Computed values

Q: What does r²SCAN give for In2Ga2As3Sb in P3m1, No. 156 (at 0.5 GPa)?
A: The softest optical mode frequency at q = 0 (negative if unstable) is 30.07 1/cm.

Task: estimate the PBEsol result for MoGaN2 (molybdenum gallium nitride) in P3m1, No. 156.
Answer: DOS within ~0.2 eV of EF 0.560 states/eV per atom, mean Fermi velocity ⟨vF⟩ 3.128 10⁵ m/s, Hill-averaged shear modulus GH 75.17 GPa, polycrystalline Young's modulus (Hill) 202.4 GPa, c11 292.8 GPa and c12 158.6 GPa

Q: What does Stillinger-Weber (force field) give for ordered Hg0.25Zn0.75S in P3m1, No. 156?
A: The V/N is 21.1 A^3/atom.

Task: estimate the r2SCAN+SOC result for La4SnSe3 (lanthanum tin selenide) in I4/mmm, No. 139 (uniaxial strain ∥ [100]: +1.6%, transverse dimensions constant).
Answer: DOS within ~0.2 eV of EF 0.447 states/eV per atom

Q: What does r²SCAN give for intermetallic Nb3V2Fe in P2/m, No. 10?
A: The DOS within ~0.4 eV of EF is 1.056 states/eV per atom and the highest zone-center phonon frequency of the computed cell is 269.4 1/cm.

Task: estimate the HSE06 result for ScCd3AlO6 (scandium cadmium aluminum oxide) in R3m, No. 160.
Answer: theoretical bandgap energy 2.19 eV

Q: What does HSE06 give for Sr2Mg2PdPtSi4 in C222, No. 21 (under biaxial strain of +2.25% in the (100) plane)?
A: The softest optical mode frequency at q = 0 (negative if unstable) is 66.90 1/cm.

Task: estimate the PET-OMat-S (machine-learned potential) result for Ti3Co2Cu in P4/mmm (+3% biaxial strain in the (001) plane).
Answer: softest optical mode frequency at q = 0 (negative if unstable) 78.84 1/cm

Task: estimate the PET-OMat-S+D3(BJ) (machine-learned potential) result for intermetallic MgTiRhTl in F-43m, No. 216.
Answer: V/N 16.6 A^3/atom

Task: estimate the N12-SX result for SiC2N4 in Pn-3m, No. 224.
Answer: theoretical Eg (direct) 5.762 eV

Q: What does PBEsol give for Zr6Ga2FeN3 (zirconium gallium iron nitride) in C2/m, No. 12?
A: The magnetic moment per atom is 0.15 μ_B/atom.

Q: What does PET-OMat-S (machine-learned potential) give for intermetallic TiRu5 in Cmmm, No. 65?
A: The V/N is 14.2 A^3/atom.